DFT results

orthorhombic LaMn$_2$Ge$_2$N [#65], biaxially strained by -2% in the (001) plane by PBEsol+DMFT -> largest long-lived d-shell local moment in the paramagnetic state 2.140 μB, maximum equal-time d-shell moment 2.698 μB
paramontroseite VO2 [Pnma], -2% biaxial strain in the (001) plane by PBEsol+DMFT -> largest long-lived d-shell local moment in the paramagnetic state 0.678 μB, maximum equal-time d-shell moment 1.587 μB, quasiparticle mass renormalisation 2.062
MgVO3 [Cmcm], -3% uniaxial strain along [001], other dimensions held by PBEsol+DMFT -> largest long-lived d-shell local moment in the paramagnetic state 1.007 μB, maximum equal-time d-shell moment 1.584 μB
orthorhombic NbP [#62] by PBEsol+DMFT -> largest long-lived d-shell local moment in the paramagnetic state 0.067 μB, maximum equal-time d-shell moment 1.722 μB, quasiparticle mass renormalisation 1.096
cubic Ni$_3$SnN [#221], biaxially strained by -3% in the (111) plane by PBEsol+DMFT -> largest long-lived d-shell local moment in the paramagnetic state 0.070 μB, maximum equal-time d-shell moment 1.012 μB, quasiparticle mass renormalisation 1.290
Mn2FeSi [Pmmm] by PBEsol+DMFT -> largest long-lived d-shell local moment in the paramagnetic state 2.280 μB, maximum equal-time d-shell moment 2.761 μB
tetragonal Co$_2$HfV [#123] by PBEsol+DMFT -> largest long-lived d-shell local moment in the paramagnetic state 1.127 μB, maximum equal-time d-shell moment 2.189 μB, quasiparticle mass renormalisation 2.275
orthorhombic Lu$_3$NbN$_4$ [#65] by PBEsol+DMFT -> largest long-lived d-shell local moment in the paramagnetic state 0.127 μB, maximum equal-time d-shell moment 1.594 μB, quasiparticle mass renormalisation 1.095
orthorhombic MoW$_2$ [#67] by PBEsol+DMFT -> largest long-lived d-shell local moment in the paramagnetic state 0.106 μB, maximum equal-time d-shell moment 1.741 μB, quasiparticle mass renormalisation 1.041
hexagonal MnAu$_5$ [#189], sheared by +2.25% between the [0001] and [1$\bar{1}$00] axes by PBEsol+DMFT -> largest long-lived d-shell local moment in the paramagnetic state 3.946 μB, maximum equal-time d-shell moment 4.022 μB
orthorhombic V$_5$Ru$_3$ [#65] by PBEsol+DMFT -> largest long-lived d-shell local moment in the paramagnetic state 0.190 μB, maximum equal-time d-shell moment 1.856 μB, quasiparticle mass renormalisation 1.255
rhombohedral NbO [#166] by PBEsol+DMFT -> largest long-lived d-shell local moment in the paramagnetic state 0.050 μB, maximum equal-time d-shell moment 1.523 μB, quasiparticle mass renormalisation 1.126
SrNi2Si2N [I4/mmm], +3% uniaxial strain along [100] by PBEsol+DMFT -> largest long-lived d-shell local moment in the paramagnetic state 0.055 μB, maximum equal-time d-shell moment 0.974 μB, quasiparticle mass renormalisation 1.172
orthorhombic MnAl$_5$ [#38] by PBEsol+DMFT -> largest long-lived d-shell local moment in the paramagnetic state 0.319 μB, maximum equal-time d-shell moment 2.009 μB, quasiparticle mass renormalisation 1.321
VMoNbS6 [Cm], +1% biaxial strain in the (001) plane by PBEsol+DMFT -> largest long-lived d-shell local moment in the paramagnetic state 0.344 μB, maximum equal-time d-shell moment 1.789 μB, quasiparticle mass renormalisation 1.253
tetragonal VMoO$_5$ [#85] by PBEsol+DMFT -> largest long-lived d-shell local moment in the paramagnetic state 0.941 μB, maximum equal-time d-shell moment 1.610 μB
tetragonal MoCoAl$_5$ [#123] by PBEsol+DMFT -> largest long-lived d-shell local moment in the paramagnetic state 0.464 μB, maximum equal-time d-shell moment 1.784 μB, quasiparticle mass renormalisation 1.306
rhombohedral BiFeO3 [R3c], -2% biaxial strain in the (0001) plane by PBEsol+DMFT -> largest long-lived d-shell local moment in the paramagnetic state 4.670 μB, maximum equal-time d-shell moment 4.700 μB
3R-MoS$_2$, P = 4 GPa by PBEsol+DMFT -> largest long-lived d-shell local moment in the paramagnetic state 0.054 μB, maximum equal-time d-shell moment 1.723 μB
orthorhombic Mo$_2$ZrN [#65] by PBEsol+DMFT -> largest long-lived d-shell local moment in the paramagnetic state 0.120 μB, maximum equal-time d-shell moment 1.765 μB, quasiparticle mass renormalisation 1.100
Cu3Au-type MnNi$_3$, -1% uniaxial deformation along [001] by PBEsol+DMFT -> largest long-lived d-shell local moment in the paramagnetic state 3.430 μB, maximum equal-time d-shell moment 3.613 μB
tetragonal CaRu$_2$SiP [#107] by PBEsol+DMFT -> largest long-lived d-shell local moment in the paramagnetic state 0.048 μB, maximum equal-time d-shell moment 1.403 μB, quasiparticle mass renormalisation 1.093
TaV2MoO6 [R3], at 5 GPa by PBEsol+DMFT -> largest long-lived d-shell local moment in the paramagnetic state 2.688 μB, maximum equal-time d-shell moment 2.843 μB
rhombohedral Fe$_2$Co$_2$Al [#166] by PBEsol+DMFT -> largest long-lived d-shell local moment in the paramagnetic state 2.194 μB, maximum equal-time d-shell moment 2.538 μB
trigonal V$_2$TiS$_5$Te [#156] by PBEsol+DMFT -> largest long-lived d-shell local moment in the paramagnetic state 0.635 μB, maximum equal-time d-shell moment 1.909 μB, quasiparticle mass renormalisation 1.587
tetragonal Co$_3$Cu [#123] by PBEsol+DMFT -> largest long-lived d-shell local moment in the paramagnetic state 0.935 μB, maximum equal-time d-shell moment 1.650 μB, quasiparticle mass renormalisation 2.530
Zr4TiGa [P4/mmm] by PBEsol+DMFT -> largest long-lived d-shell local moment in the paramagnetic state 0.231 μB, maximum equal-time d-shell moment 1.664 μB, quasiparticle mass renormalisation 1.059
orthorhombic La$_2$Ru$_2$Zn [#71] by PBEsol+DMFT -> largest long-lived d-shell local moment in the paramagnetic state 0.160 μB, maximum equal-time d-shell moment 1.488 μB, quasiparticle mass renormalisation 1.209
CuO [P42/mmc], +2.4% uniaxial strain along [001] by PBEsol+DMFT -> largest long-lived d-shell local moment in the paramagnetic state 0.833 μB, maximum equal-time d-shell moment 0.937 μB
monoclinic CoNi$_3$Al$_2$ [#10] by PBEsol+DMFT -> largest long-lived d-shell local moment in the paramagnetic state 1.054 μB, maximum equal-time d-shell moment 1.656 μB, quasiparticle mass renormalisation 2.359
intermetallic ScRhPt2 [P4/mmm], -2% uniaxial strain along [100] by PBEsol+DMFT -> largest long-lived d-shell local moment in the paramagnetic state 0.116 μB, maximum equal-time d-shell moment 1.215 μB, quasiparticle mass renormalisation 1.075
hexagonal Sr$_2$NiCuSb$_2$ [#187], biaxially strained by +2.4% in the (0001) plane by PBEsol+DMFT -> largest long-lived d-shell local moment in the paramagnetic state 0.502 μB, maximum equal-time d-shell moment 0.970 μB, quasiparticle mass renormalisation 2.506